Calculated properties

According to the study of a defect in DD-RSH-CAM (with r2SCAN's lattice and size correction), a substitutional nitrogen impurity at the oxygen site in tricalcium disilicate (Ca3Si2O7) (P2_1/c, monoclinic) has a DD-RSH-CAM donor ionization energy of 6.16 eV, an EA − E_VBM of the defect (DD-RSH-CAM) of 3.75 eV and a distance of the deepest charge transition level from the closer band edge, calculated with DD-RSH-CAM of 3.75 eV.
According to the study of a defect in DD-RSH-CAM (with r2SCAN's lattice and size correction), a substitutional indium impurity at the titanium site in Ti3Zn2O8 (P6_3mc, hexagonal) has a DD-RSH-CAM donor ionization energy of 4.25 eV, an EA − E_VBM of the defect (DD-RSH-CAM) of 1.77 eV and a distance of the deepest charge transition level from the closer band edge, calculated with DD-RSH-CAM of 1.77 eV.
According to a hydrogen-like model (on r2SCAN's band mass), interstitial silver in CdMgSi2As4 (I-4, tetragonal) (remark: a hydrogen-like estimate) has a DD-RSH-CAM donor ionization energy of 0.03 eV and a distance of the deepest charge transition level from the closer band edge, calculated with DD-RSH-CAM of 0.03 eV.
According to a hydrogen-like model (on r2SCAN+rVV10's band mass), interstitial germanium in β-stannous sulfide (remark: a hydrogen-like estimate) has a DD-RSH-CAM donor ionization energy of 0.00 eV and a distance of the deepest charge transition level from the closer band edge, calculated with DD-RSH-CAM of 0.00 eV.